## TlAs2O6 (P-31m)
r2SCAN meta-GGA results
average atomic basin volume of thallium from Bader analysis: 23.7 Å^3
average atomic basin volume of arsenic from Bader analysis: 5.9 Å^3
average atomic basin volume of oxygen from Bader analysis: 13.0 Å^3

## AlZr3Hf3Sb2 (P-62m)
r2SCAN meta-GGA results
average atomic basin volume of hafnium from Bader analysis: 18.9 Å^3
average atomic basin volume of zirconium from Bader analysis: 18.3 Å^3
average atomic basin volume of aluminum from Bader analysis: 22.0 Å^3
average atomic basin volume of antimony from Bader analysis: 31.3 Å^3